1. Ba2H6Mg (space group #164), free carriers (electrons): r2SCAN+SOC thermopower S with 1e+18 carriers/cm³ at 600 K -601 μV K⁻¹, thermopower S with 1e+19 carriers/cm³ at 600 K -405 μV K⁻¹, thermopower S with 1e+20 carriers/cm³ at 600 K -225 μV K⁻¹, thermopower S with 1e+21 carriers/cm³ at 600 K -100 μV K⁻¹
2. Ti2O(PO4)2·2H2O (space group P-1): r2SCAN meta-GGA strongest IR peak position 965 cm-1, infrared intensity I_IR of the strongest IR-active phonon 3459 km/mol, combined IR intensity of all vibrational modes 26557 km/mol, highest infrared-active longitudinal optical mode frequency 3715 cm-1